First-principles data

Calculations on a free-standing (011) slab of nonpolar orthorhombic (Pbcn) HfO<sub>2</sub> with 7 cation layers (indexed on a 4.9 × 5.7 × 5.2 Å cell, bare) with r2SCAN+rVV10 (remark: not checked against measurements; the k-mesh can miss a band edge) yield a bulk-referenced electron affinity (average of the two surfaces) of 2.59 eV.

With r²SCAN, we obtain for iridium (Ir) in Fm-3m (under a constant hydrostatic tension of 2 GPa, in tension along [100], other stresses relaxed, stress and strain counted from the hydrostatic state) a transverse strain along [010] at 1% tensile strain of -0.3 %, a transverse strain along [010] at 2.5% tensile strain of -0.6 %, a transverse strain along [010] at 5% tensile strain of -1.2 %, a transverse strain along [010] at 7.5% tensile strain of -1.8 % and a transverse strain along [010] at 10% tensile strain of -2.3 %.

With HSE06 (relaxed in HSE06) + transition-state theory with r2SCAN prefactors, we obtain for H interstitial in amorphous In-Zn-O (In:Zn = 2:1) (remark: a learned potential made the glass; the activation energy is too high, to judge by measurements) a std. dev. over samples of the defect's diffusion activation energy, q = +1, 100–400 °C of 0.19 eV.

Calculations on missing O atom with H added, near the boundary of amorphous Al<sub>2</sub>O<sub>3</sub> on amorphous InGaZnO<sub>4</sub> (2.0 Å into the amorphous Al2O3 from interface 1) with r²SCAN (remark: one site in one model; a lower structure may be missing; the passivant doesn't stay bonded at the defect; its depth differs with its charge; not checked against measurements) yield an energy required to remove the H atom to a free neutral atom at fixed defect charge +2 of 2.00 eV.

With rev-vdW-DF2, we obtain for decomposition of adsorbed CH<sub>3</sub>NC(CH<sub>3</sub>)(O)NCH<sub>3</sub> to adsorbed CH<sub>3</sub>NC(CH<sub>3</sub>)O and adsorbed CH<sub>3</sub>N on the Ni(111) surface (remark: this method missed its lab check) an activation energy (E<sub>a</sub>) relative to the adsorbed reactant state of 0.28 eV.

With r2SCAN-D4//PBE0-D3(BJ), we obtain for the gas-phase reaction [Ga(OEt)]2 → 2 Ga(OEt) (remark: not checked against measurements) a dissociation enthalpy at 298 K of 127.5 kJ mol⁻¹.

With scalar-relativistic PBE0, we obtain for an isolated Cd⁰–Hf⁰ atom pair (lowest electronic state found, classical scattering by the repulsive part of the potential, by centre-of-mass energy) (remark: not checked against measurements) a cross section for momentum transfer at an energy of 100 eV of 5.28 Å², a cross section for momentum transfer at an energy of 300 eV of 3.39 Å², a cross section for momentum transfer at an energy of 1000 eV of 1.98 Å² and a cross section for momentum transfer at an energy of 3000 eV of 1.12 Å².

Calculations on Si-O bond breaking by HF(aq) in SiO<sub>2</sub> modeled as a Si(OSiH<sub>3</sub>)(OH)<sub>2</sub>-OSiH<sub>3</sub> cluster (3 further explicit waters, etchant at 1 mol/L, associative path) with r2SCAN-D4/SMD//B3LYP-D4 (remark: this method missed its lab check; the change with temperature is unreliable) yield a log10 of the Eyring rate constant per bond (s⁻¹) at 80 °C and 1 M etchant of 4.1.

Calculations on the second intermediate in the aqueous cleavage of the Ge-H bond of Ge(GeH3)(OH)2-H (a cluster model of germanium) by OH⁻ (3 further explicit waters, etchant at 1 mol/L, associative path; at this point: with the bond broken and a new group on the center) with ωB97M-V/SMD//B3LYP-D4 yield a central Ge atomic charge (IAO) of 1.31 e and an IAO atomic charge on the departing H atom of -0.55 e.

With HSE, we obtain for a Si dangling bond with two C back-bonds and one N back-bond near the nitridated SiO₂/4H-SiC(112̄0) interface (0.6 Å into the 4H-SiC from interface 2, total charge 0, reaction: Si• + HF → Si-F + H) (remark: one path at one site in one model; not checked against measurements) an activation barrier in the forward direction of 0.78 eV, a reverse barrier of 1.66 eV and a ΔE<sub>rxn</sub> of -0.88 eV.

Calculations on the gas-phase reaction GaI3 + H2O → GaI2(OH) + HI with PBE0-D3(BJ) yield an absolute value of the TS imaginary frequency of 165 1/cm, an interatomic distance between oxygen and hydrogen in the transition state, for the bond that breaks of 1.768 angstrom, an interatomic distance between gallium and iodine in the transition state, for the bond that breaks of 3.069 angstrom, an I···H separation in the TS structure for the nascent bond of 1.667 angstrom and a Ga···O separation in the TS structure for the nascent bond of 1.817 angstrom.

With ωB97M-V/SMD//B3LYP-D4, we obtain for the aqueous etch step in which H2O cleaves the Si-Si bond of Si(GeH<sub>3</sub>)(SiH<sub>3</sub>)(OH)-SiH<sub>3</sub> (cluster model of SiGe) (3 further explicit waters, in pure water, direct path with no adduct) (remark: this method missed its lab check) a Δ‡G at 25 °C (greatest increase from the reactants or any preceding local minimum) of 108.0 kJ mol⁻¹ and a log10 of the reaction rate per bond in 1/s from the Eyring equation for pure water at 25 °C of -6.1.

With TASK, we obtain for oxygen vacancy (V_O) close to the interface between amorphous HfO<sub>2</sub> and amorphous SiO<sub>2</sub> (0.3 Å into the amorphous HfO2 from interface 1) (remark: one site in one model; a metastable level in HSE06; a lower structure may be missing; the same calculation in HSE06 missed its lab check) a thermodynamic charge-state transition energy (+2/+1) measured from the valence band top of amorphous HfO<sub>2</sub> of 3.81 eV.

Calculations on the reaction NiCp2* → Ni(cyclo[CCHCHCHCH])(Cp)* + H* on Ni/Si-terminated NiSi(111) precovered with 1.3 (Cp) per nm² (1.54 nm² cell) with r2SCAN+rVV10//rev-vdW-DF2 (remark: the same calculation in rev-vdW-DF2 missed its lab check on clean surfaces' barriers; any barrier to entering the layer is left out) yield an E<sub>TS</sub> relative to the gas-phase reactant of -0.68 eV.

With ωB97M-V//r2SCAN+rVV10, we obtain for the etch step *GaCl2 + *N + HF(g) + HF(g) → *GaCl2-F + *N-H + HF(g) (HF splitting its H-F bond over GaCl2 and N, with a second HF as the proton's relay) on GaN(0001), with three Cl for every four top Ga atoms (1.05 nm² cell) (remark: not checked against measurements; the polar slab has an unscreened field) a total adsorption energy of both molecules before reaction, negative if bound of -0.97 eV.

With transition-state theory on rev-vdW-DF2//r2SCAN+rVV10 (no better than guessing on published processes), we obtain for the initial uptake of (2,4-dimethylpentadienyl)(ethylcyclopentadienyl)ruthenium after the inhibitor aniline (100 Pa; a layer with a one-molecule gap in each cell wherever it stays) on uncovered Ru(0001) compared with a SiOCH surrogate, methylated amorphous SiO<sub>2</sub> carrying 2.8 Si-bound CH<sub>3</sub> and 1.4 OH per nm² (precursor at 10 Pa) (remark: this method missed its lab check on sticking probabilities; first steps on ideal surfaces, not a film's selectivity; one patch of a glass that a learned potential made; the limits are for a further step that takes 1 s or no time; the slab may have a lower form; this approach missed its lab check on selectivity; uptake on Ru(0001) may be too high; uptake on SiOCH is rough) a lower limit of log10 r<sub>uptake</sub>(Ru(0001)) − log10 r<sub>uptake</sub>(SiOCH) at 150 °C of 11.8 and a maximum log10 ratio of uptake rates, Ru(0001) over SiOCH, at 150 °C (upper bound) of 13.3.